Computed values

harmonic transition-state theory on rev-vdW-DF2 gives cyclo[C(CHCH2)CHCHCHCHCH]* + O* → cyclo[C(CHCH)CHCHCHCHCH]* + OH* on Ru(10-15) (remark: this method missed its lab check on barriers) a log10 of the forward rate constant in s⁻¹ (200 °C, per site at unit coverages) of -2.6, a log10 of the forward rate constant in s⁻¹ (300 °C, per site at unit coverages) of 0.0, a log10 of the forward rate constant in s⁻¹ (400 °C, per site at unit coverages) of 1.9 and a log10 of the backward rate constant in s⁻¹ (300 °C, per site at unit coverages) of 2.0. harmonic transition-state theory on RPBE//rev-vdW-DF2 gives the reaction Mo((CH3)3CN)* + O* → Mo(CH3C(CH2)(CH3)N)* + OH* on Mo(321) a log10 of the forward rate constant in s⁻¹ (200 °C, per site at unit coverages) of -7.3, a log10 of the forward rate constant in s⁻¹ (300 °C, per site at unit coverages) of -3.9, a log10 of the forward rate constant in s⁻¹ (400 °C, per site at unit coverages) of -1.5 and a log10 of the backward rate constant in s⁻¹ (300 °C, per site at unit coverages) of 3.2. harmonic transition-state theory on r2SCAN+rVV10//rev-vdW-DF2 gives *Ir(C2H5)Cl2 → *Ir(C2H4)Cl2 + *H over Ir(111) (remark: the same calculation in rev-vdW-DF2 missed its lab check on barriers; further bonds break past the saddle) a log10 of the forward rate constant in s⁻¹ (200 °C) of 13.0, a log10 of the forward rate constant in s⁻¹ (300 °C) of 13.1, a log10 of the forward rate constant in s⁻¹ (400 °C) of 13.1 and a log10 of the backward rate constant in s⁻¹ (300 °C, per site at unit coverages) of 9.2.